| Formula | Case | Theory | Remark | Result |
|---|---|---|---|---|
| a-HfO2 with a surface OH coverage of 6.7 per nm² | bis(cyclopentadienyl)dimethylhafnium adsorbed on a full inhibitor layer of butanethiol (bound by BuSH + OH* → C4H9S* + H2O; 3.3 per nm²), simulation cell cross-section 1.19 nm² | transition-state theory on r²SCAN+rVV10 | not checked against measurements; one patch of a glass that a learned potential made; with estimated vibrations | Arrhenius activation energy of molecular desorption (250 °C) 0.60 eV; log10 of the prefactor of molecular desorption in s⁻¹ (250 °C) 17.8; log10 of the rate constant of molecular desorption in s⁻¹ (150 °C) 10.6; log10 of the rate constant of molecular desorption in s⁻¹ (250 °C) 12.0; log10 of the rate constant of molecular desorption in s⁻¹ (350 °C) 12.9 |
| a-SiO2 with a surface OH coverage of 4.1 per nm² | butanal adsorbed, simulation cell cross-section 1.45 nm² | transition-state theory on HSE06-D3(BJ)//r²SCAN+rVV10 | not checked against measurements; one patch of a glass that a learned potential made; the slab has a lower form | Arrhenius activation energy of molecular desorption (250 °C) 1.12 eV; log10 of the rate constant of molecular desorption in s⁻¹ (150 °C) 4.6; log10 of the rate constant of molecular desorption in s⁻¹ (250 °C) 7.2; log10 of the rate constant of molecular desorption in s⁻¹ (350 °C) 8.9; log10 of the rate constant of molecular desorption in s⁻¹ (450 °C) 10.1 |
| amorphous WO3 surface bearing 4.1 OH groups per square nanometer, a model of the native oxide on W metal | MoOCl4 adsorbed, simulation cell cross-section 1.46 nm² | transition-state theory on r²SCAN+rVV10 | not checked against measurements; one patch of a glass that a learned potential made | Arrhenius activation energy of molecular desorption (250 °C) 0.87 eV; log10 of the prefactor of molecular desorption in s⁻¹ (250 °C) 17.1; log10 of the rate constant of molecular desorption in s⁻¹ (150 °C) 6.7; log10 of the rate constant of molecular desorption in s⁻¹ (250 °C) 8.7; log10 of the rate constant of molecular desorption in s⁻¹ (350 °C) 10.0; log10 of the rate constant of molecular desorption in s⁻¹ (450 °C) 11.0 |
| bare (0001) face of ruthenium | HfI4 adsorbed on a full inhibitor layer of butanethiol (bound by BuSH → C4H9S* + ½ H2; 5.7 per nm²), less one molecule per cell,, simulation cell cross-section 1.57 nm² | transition-state theory on optB88-vdW//r²SCAN+rVV10 | not checked against measurements; it binds more strongly between the inhibitors; rates may be too high at low temperature; with estimated vibrations | Arrhenius activation energy of molecular desorption (250 °C) 0.85 eV; log10 of the rate constant of molecular desorption in s⁻¹ (150 °C) 7.6; log10 of the rate constant of molecular desorption in s⁻¹ (250 °C) 9.6; log10 of the rate constant of molecular desorption in s⁻¹ (350 °C) 10.9 |
| amorphous Si2N2O with 1.7 NH2, 3.4 OH and 3.4 NH per nm² | butanethiol adsorbed, 1.18 nm² cell | transition-state theory on rev-vdW-DF2//r²SCAN+rVV10 | not checked against measurements; one patch of a glass that a learned potential made; the slab has a lower form | Arrhenius activation energy of molecular desorption (250 °C) 0.57 eV; log10 of the rate constant of molecular desorption in s⁻¹ (150 °C) 10.3; log10 of the rate constant of molecular desorption in s⁻¹ (250 °C) 11.6; log10 of the rate constant of molecular desorption in s⁻¹ (350 °C) 12.4; log10 of the rate constant of molecular desorption in s⁻¹ (450 °C) 13.0 |
| amorphous Al2O3 with 7.2 OH per nm² | GeH4 adsorbed, 1.11 nm² cell | transition-state theory on rev-vdW-DF2//r²SCAN+rVV10 | not checked against measurements; includes a surface proton's move; one patch of a glass that a learned potential made; the slab has a lower form | Arrhenius activation energy of molecular desorption (250 °C) 0.20 eV; log10 of the rate constant of molecular desorption in s⁻¹ (150 °C) 12.1; log10 of the rate constant of molecular desorption in s⁻¹ (250 °C) 12.6; log10 of the rate constant of molecular desorption in s⁻¹ (350 °C) 12.8; log10 of the rate constant of molecular desorption in s⁻¹ (450 °C) 13.0 |
| a-Si3N4 surface bearing 4.3 NH2 groups and 4.3 NH groups per nm² | tetrakis(dimethylamido)hafnium adsorbed on a full inhibitor layer of butylamine (bound by BuNH2 → C4H11N*; 1.7 per nm²), simulation cell cross-section 1.16 nm² | transition-state theory on HSE06-D3(BJ)//r²SCAN+rVV10 | not checked against measurements; one patch of a glass that a learned potential made; the reference layer relaxed to a lower form; the slab has a lower form; with estimated vibrations | Arrhenius activation energy of molecular desorption (250 °C) 1.16 eV; log10 of the rate constant of molecular desorption in s⁻¹ (150 °C) 10.2; log10 of the rate constant of molecular desorption in s⁻¹ (250 °C) 12.8 |
| bare Cu(111) | AlCl3 adsorbed on a full inhibitor layer of butanethiol (bound by BuSH → C4H9S* + ½ H2; 6.1 per nm²), less one molecule per cell,, 1.48 nm² cell | transition-state theory on r²SCAN+rVV10 | not checked against measurements; the adsorbed precursor has a lower state, perhaps behind a barrier; with estimated vibrations | Arrhenius activation energy of molecular desorption (250 °C) 0.47 eV; log10 of the prefactor of molecular desorption in s⁻¹ (250 °C) 16.1; log10 of the rate constant of molecular desorption in s⁻¹ (150 °C) 10.5; log10 of the rate constant of molecular desorption in s⁻¹ (250 °C) 11.6; log10 of the rate constant of molecular desorption in s⁻¹ (350 °C) 12.3 |
| bare (110) face of tungsten | MoCl5 adsorbed on a full inhibitor layer of 1-hexyne (bound by BuCCH → C6H9* + ½ H2; 5.4 per nm²), less one molecule per cell,, simulation cell cross-section 1.48 nm² | transition-state theory on optB88-vdW//r²SCAN+rVV10 | not checked against measurements; the adsorbed precursor is ionized, so this holds only at about one per cell; with estimated vibrations | Arrhenius activation energy of molecular desorption (400 °C) 1.16 eV; log10 of the rate constant of molecular desorption in s⁻¹ (250 °C) 5.6; log10 of the rate constant of molecular desorption in s⁻¹ (400 °C) 8.2; log10 of the rate constant of molecular desorption in s⁻¹ (550 °C) 9.7 |
| bare (110) face of molybdenum | Mo(CO)6 adsorbed on a full inhibitor layer of methanesulfonic acid (bound by MeSO3H → CH3SO3* + ½ H2; 5.9 per nm²), less one molecule per cell,, simulation cell cross-section 1.54 nm² | transition-state theory on optB88-vdW//r²SCAN+rVV10 | not checked against measurements; the reference layer relaxed to a lower form; with estimated vibrations | Arrhenius activation energy of molecular desorption (250 °C) 0.49 eV; log10 of the rate constant of molecular desorption in s⁻¹ (150 °C) 10.6; log10 of the rate constant of molecular desorption in s⁻¹ (250 °C) 11.7; log10 of the rate constant of molecular desorption in s⁻¹ (350 °C) 12.5 |
| a-TiO2 with a surface OH coverage of 4.1 per nm² | bis(ethylcyclopentadienyl)ruthenium adsorbed on a full inhibitor layer of ethanol (bound by EtOH + OH* → C2H5O* + H2O; 4.1 per nm²), less one molecule per cell,, simulation cell cross-section 1.46 nm² | transition-state theory on rev-vdW-DF2//r²SCAN+rVV10 | not checked against measurements; one patch of a glass that a learned potential made; with estimated vibrations | Arrhenius activation energy of molecular desorption (250 °C) 0.56 eV; log10 of the rate constant of molecular desorption in s⁻¹ (150 °C) 11.5; log10 of the rate constant of molecular desorption in s⁻¹ (250 °C) 12.8 |
| hydroxylated monoclinic ZrO2(-111), with 4.5 bridging OH per nm² | H2O adsorbed on a full inhibitor layer of aniline (bound by aniline + OH* → C6H6N* + H2O; 2.3 per nm²), 1.33 nm² cell | transition-state theory on ωB97M-V//r²SCAN+rVV10 | r2SCAN+rVV10 missed its lab check on layers' densities and losses | Arrhenius activation energy of molecular desorption (250 °C) 0.84 eV; log10 of the rate constant of molecular desorption in s⁻¹ (150 °C) 6.1; log10 of the rate constant of molecular desorption in s⁻¹ (250 °C) 8.1; log10 of the rate constant of molecular desorption in s⁻¹ (350 °C) 9.4; log10 of the rate constant of molecular desorption in s⁻¹ (450 °C) 10.3 |
| wurtzite CoO(0001) with 5.7 bridging OH per nm² (a model of native cobalt oxide) | bis(ethylcyclopentadienyl)ruthenium adsorbed on a full inhibitor layer of acetylacetone (enol) (bound by Hacac + OH* → C5H7O2* + H2O; 2.8 per nm²), less one molecule per cell,, simulation cell cross-section 1.40 nm² | transition-state theory on HSE06-D3(BJ)//r²SCAN+rVV10 | not checked against measurements; with estimated vibrations | Arrhenius activation energy of molecular desorption (250 °C) 0.76 eV; log10 of the rate constant of molecular desorption in s⁻¹ (150 °C) 9.1; log10 of the rate constant of molecular desorption in s⁻¹ (250 °C) 10.9; log10 of the rate constant of molecular desorption in s⁻¹ (350 °C) 12.1 |
| clean TiN(100) surface | MoCl5 adsorbed on a full inhibitor layer of butyltrihydroxysilane (bound by Si(nBu)(OH)3 → SiC4H11O3* + ½ H2; 5.6 per nm²), simulation cell cross-section 1.78 nm² | transition-state theory on r²SCAN+rVV10 | not checked against measurements; the adsorbed precursor is ionized, so this holds only at about one per cell; with estimated vibrations | Arrhenius activation energy of molecular desorption (400 °C) 0.80 eV; log10 of the prefactor of molecular desorption in s⁻¹ (400 °C) 16.8; log10 of the rate constant of molecular desorption in s⁻¹ (250 °C) 9.1; log10 of the rate constant of molecular desorption in s⁻¹ (400 °C) 10.8; log10 of the rate constant of molecular desorption in s⁻¹ (550 °C) 11.9 |
| a-Ta2O5 with a surface OH coverage of 4.7 per nm² | bis(ethylcyclopentadienyl)ruthenium adsorbed on a full inhibitor layer of acetylacetone (enol) (bound by Hacac + OH* → C5H7O2* + H2O; 3.1 per nm²), less one molecule per cell,, simulation cell cross-section 1.27 nm² | transition-state theory on r²SCAN+rVV10 | not checked against measurements; one patch of a glass that a learned potential made; the slab has a lower form; with estimated vibrations | Arrhenius activation energy of molecular desorption (250 °C) 1.01 eV; log10 of the prefactor of molecular desorption in s⁻¹ (250 °C) 18.2; log10 of the rate constant of molecular desorption in s⁻¹ (150 °C) 6.2; log10 of the rate constant of molecular desorption in s⁻¹ (250 °C) 8.6; log10 of the rate constant of molecular desorption in s⁻¹ (350 °C) 10.1 |